First-principles data

Ag₃Br₂Cl in P3m1 / r2SCAN+rVV10 / mean Bader effective charge QB of Ag: 0.52 e / mean Bader effective charge QB of Br: -0.48 e / mean Bader effective charge QB of Cl: -0.58 e
praseodymium ruthenium phosphide (PrRu₂P₂) in I4/mmm / r2SCAN meta-GGA / mean Bader effective charge QB of Pr: 1.62 e / mean Bader effective charge QB of Ru: -0.23 e / mean Bader effective charge QB of P: -0.58 e